DFT results

Pt$_{4}$Sc$_{3}$Zn (No. 123) was studied in r²SCAN, where its square root of the Fermi-surface average of v_F² equals 7.25 10⁵ m/s, its plasma frequency for light polarized along a equals 6.58 eV, its ħω_p,b equals 6.58 eV and its intraband plasma frequency for c-axis polarisation equals 2.74 eV.

Within r²SCAN, VCoSb (F-43m) is found to have a square root of the Fermi-surface average of v_F² of 1.50 10⁵ m/s, a plasma frequency for light polarized along a of 1.90 eV, a ħω_p,b of 1.90 eV and an intraband plasma frequency for c-axis polarisation of 1.90 eV.

Within r²SCAN, CdCu$_{4}$Sn (No. 187) is found to have a square root of the Fermi-surface average of v_F² of 12.39 10⁵ m/s, a plasma frequency for light polarized along a of 7.18 eV, a ħω_p,b of 7.18 eV and an intraband plasma frequency for c-axis polarisation of 5.26 eV.

Within r²SCAN, Sb$_{6}$Sn$_{5}$ (No. 65) is found to have a square root of the Fermi-surface average of v_F² of 11.50 10⁵ m/s, a plasma frequency for light polarized along a of 7.15 eV, a ħω_p,b of 6.86 eV and an intraband plasma frequency for c-axis polarisation of 9.17 eV.

Within r²SCAN, C$_{2}$Re$_{3}$W (No. 187) is found to have a square root of the Fermi-surface average of v_F² of 5.54 10⁵ m/s, a plasma frequency for light polarized along a of 4.26 eV, a ħω_p,b of 4.26 eV and an intraband plasma frequency for c-axis polarisation of 3.39 eV.

Within r²SCAN, PtZn4 (I4/m) is found to have a square root of the Fermi-surface average of v_F² of 10.61 10⁵ m/s, a plasma frequency for light polarized along a of 6.68 eV, a ħω_p,b of 6.68 eV and an intraband plasma frequency for c-axis polarisation of 6.34 eV.

Within r²SCAN, anti-CdI2-type Ti2O (P-3m1) is found to have a square root of the Fermi-surface average of v_F² of 4.68 10⁵ m/s, a plasma frequency for light polarized along a of 3.17 eV, a ħω_p,b of 3.17 eV and an intraband plasma frequency for c-axis polarisation of 4.87 eV.

Within r²SCAN, Ag$_{2}$Au$_{3}$In (No. 155) is found to have a square root of the Fermi-surface average of v_F² of 11.54 10⁵ m/s, a plasma frequency for light polarized along a of 7.06 eV, a ħω_p,b of 7.06 eV and an intraband plasma frequency for c-axis polarisation of 8.17 eV.

Within r²SCAN, PSn (No. 107) is found to have a square root of the Fermi-surface average of v_F² of 13.88 10⁵ m/s, a plasma frequency for light polarized along a of 8.84 eV, a ħω_p,b of 8.84 eV and an intraband plasma frequency for c-axis polarisation of 2.86 eV.

As$_{3}$SeSn$_{4}$ (No. 139) was studied in r²SCAN, where its square root of the Fermi-surface average of v_F² equals 9.92 10⁵ m/s.

Within r²SCAN, CdI2-type RhTe$_{2}$ is found to have a square root of the Fermi-surface average of v_F² of 7.05 10⁵ m/s.

CrB-type YGe (Cmcm) was studied in r²SCAN, where its square root of the Fermi-surface average of v_F² equals 5.50 10⁵ m/s, its plasma frequency for light polarized along a equals 2.02 eV, its ħω_p,b equals 2.98 eV and its intraband plasma frequency for c-axis polarisation equals 5.71 eV.

SbSn$_{4}$ (No. 164) was studied in r²SCAN, where its square root of the Fermi-surface average of v_F² equals 4.51 10⁵ m/s, its plasma frequency for light polarized along a equals 1.02 eV, its ħω_p,b equals 1.02 eV and its intraband plasma frequency for c-axis polarisation equals 0.90 eV.

Within r²SCAN, Ga$_{2}$GePt$_{2}$ (No. 164) is found to have a square root of the Fermi-surface average of v_F² of 7.04 10⁵ m/s, a plasma frequency for light polarized along a of 6.10 eV, a ħω_p,b of 6.10 eV and an intraband plasma frequency for c-axis polarisation of 3.29 eV.

Cu3AsS2 (Imm2) was studied in r²SCAN, where its square root of the Fermi-surface average of v_F² equals 3.90 10⁵ m/s, its plasma frequency for light polarized along a equals 4.88 eV, its ħω_p,b equals 3.36 eV and its intraband plasma frequency for c-axis polarisation equals 3.54 eV.

Al$_{2}$AuLi (No. 225) was studied in r²SCAN, where its square root of the Fermi-surface average of v_F² equals 8.66 10⁵ m/s, its plasma frequency for light polarized along a equals 4.75 eV, its ħω_p,b equals 4.75 eV and its intraband plasma frequency for c-axis polarisation equals 4.75 eV.

Within r²SCAN, PSi$_{6}$ (No. 62) is found to have a square root of the Fermi-surface average of v_F² of 6.63 10⁵ m/s, a plasma frequency for light polarized along a of 2.87 eV, a ħω_p,b of 5.32 eV and an intraband plasma frequency for c-axis polarisation of 3.27 eV.

Ag3Hg2In (P2/c) was studied in r²SCAN, where its square root of the Fermi-surface average of v_F² equals 12.17 10⁵ m/s, its plasma frequency for light polarized along a equals 7.26 eV, its ħω_p,b equals 6.84 eV and its intraband plasma frequency for c-axis polarisation equals 7.74 eV.

Within r²SCAN, Ta3O5F4 (P21) is found to have a square root of the Fermi-surface average of v_F² of 3.95 10⁵ m/s, a plasma frequency for light polarized along a of 2.93 eV, a ħω_p,b of 2.83 eV and an intraband plasma frequency for c-axis polarisation of 2.55 eV.

Within r²SCAN, B$_{4}$ReRu (No. 187) is found to have a square root of the Fermi-surface average of v_F² of 5.47 10⁵ m/s, a plasma frequency for light polarized along a of 3.59 eV, a ħω_p,b of 3.59 eV and an intraband plasma frequency for c-axis polarisation of 5.05 eV.

C$_{4}$Hf$_{3}$Ta (No. 221) was studied in r²SCAN, where its square root of the Fermi-surface average of v_F² equals 8.62 10⁵ m/s, its plasma frequency for light polarized along a equals 5.33 eV, its ħω_p,b equals 5.33 eV and its intraband plasma frequency for c-axis polarisation equals 5.33 eV.

L12 Pd3Sn (Pm-3m) was studied in r²SCAN, where its square root of the Fermi-surface average of v_F² equals 3.81 10⁵ m/s, its plasma frequency for light polarized along a equals 2.21 eV, its ħω_p,b equals 2.21 eV and its intraband plasma frequency for c-axis polarisation equals 2.21 eV.

Within r²SCAN, TaW (No. 74) is found to have a square root of the Fermi-surface average of v_F² of 6.44 10⁵ m/s, a plasma frequency for light polarized along a of 7.17 eV, a ħω_p,b of 6.84 eV and an intraband plasma frequency for c-axis polarisation of 5.43 eV.

PtSi$_{2}$ (No. 225) was studied in r²SCAN, where its square root of the Fermi-surface average of v_F² equals 7.89 10⁵ m/s, its plasma frequency for light polarized along a equals 5.13 eV, its ħω_p,b equals 5.13 eV and its intraband plasma frequency for c-axis polarisation equals 5.13 eV.